{"formula": "silver tin chromium selenide (AgSnCrSe3)", "sg": "Cmcm", "xc": "DFT (PBEsol)", "E_form [eV/atom]": -0.30}
{"formula": "AsHf4PSb2", "sg": "P-3m1", "xc": "DFT (PBEsol)", "E_form [eV/atom]": -0.95}
{"formula": "intermetallic UPtGa", "sg": "P-62m", "xc": "DFT-LDA", "E_form [eV/atom]": -0.50}
{"formula": "Ag3Bi3ZrS8", "sg": "R-3m", "xc": "WC", "remark": "doubtful: it includes the strain energy of another functional's geometry", "E_form [eV/atom]": -0.51}
{"formula": "AgCuHgS4Si", "sg": "I-4", "xc": "SCAN", "remark": "doubtful: it includes the strain energy of another functional's geometry", "E_form [eV/atom]": -0.46}
{"formula": "calcium vanadium chromium boride (CaVCrB6)", "sg": "Imm2", "xc": "r2SCAN+rVV10", "E_form [eV/atom]": -0.53}
{"formula": "Mn3Fe2Co2", "sg": "R-3m", "xc": "DFT (PBEsol)", "E_form [eV/atom]": 0.03}
{"formula": "AgCNO", "sg": "Cmcm", "xc": "vdW-DF2", "E_form [eV/atom]": 0.20}
{"formula": "hexagonal GaO3Y", "sg": "P63cm", "xc": "DFT (PBEsol)", "E_form [eV/atom]": -2.82}
{"formula": "Ag3InSn2", "sg": "Cmcm", "xc": "HSE06 hybrid DFT", "remark": "doubtful: it includes the strain energy of another functional's geometry", "E_form [eV/atom]": 0.04}
{"formula": "HfZrS3Te", "sg": "Pm", "xc": "rev-vdW-DF2", "E_form [eV/atom]": -1.49}
{"formula": "vanadium tantalum niobium carbide (V2Ta3Nb2C7)", "sg": "R3m", "xc": "TM", "remark": "doubtful: it includes the strain energy of another functional's geometry", "E_form [eV/atom]": -0.63}
{"formula": "KInTe2", "sg": "I-42d", "xc": "DFT (PBEsol)", "E_form [eV/atom]": -0.61}
{"formula": "SrLa2Mg3Pd6Hg3", "sg": "F222", "xc": "HSE06 hybrid DFT", "remark": "doubtful: it includes the strain energy of another functional's geometry", "E_form [eV/atom]": -0.72}
{"formula": "CaIMgSb", "sg": "R-3m", "case": "2D slab, 1 layer", "xc": "r2SCAN+D3(BJ)-ATM+SOC", "E_form [eV/atom]": -1.31}
{"formula": "zinc vanadium oxide (ZnVO3)", "sg": "Cmcm", "xc": "r2SCAN meta-GGA", "E_form [eV/atom]": -2.26}
{"formula": "CaCu3Ge4O12", "sg": "Im-3", "xc": "r2SCAN meta-GGA", "E_form [eV/atom]": -1.65}
{"formula": "Ag2In2SSeTe2", "sg": "C2", "xc": "PET-OMat-S (machine-learned potential)", "E_form [eV/atom]": -0.35}
{"formula": "ordered Mg0.5Hg0.5O", "sg": "C2/c", "xc": "DFT-LDA", "remark": "doubtful: it includes the strain energy of another functional's geometry", "E_form [eV/atom]": -1.79}
{"formula": "ordered Si3.5Ge2.5C", "sg": "C2", "xc": "DFT-LDA", "remark": "doubtful: it includes the strain energy of another functional's geometry", "E_form [eV/atom]": 0.09}
{"formula": "Ag2In", "sg": "Cmcm", "xc": "PET-OMat-S (machine-learned potential)", "E_form [eV/atom]": -0.05}
{"formula": "indium bismuth telluride (InBi4Te7)", "sg": "P-3m1", "xc": "HSE06+D3(BJ)", "E_form [eV/atom]": -0.26}
{"formula": "cesium strontium chloride (CsSrCl3)", "sg": "P4/mbm", "xc": "PET-OMAD-S (machine-learned potential)", "E_form [eV/atom]": -2.35}
{"formula": "intermetallic MoPt5", "sg": "Cmmm", "xc": "DFT (PBEsol)", "E_form [eV/atom]": -0.22}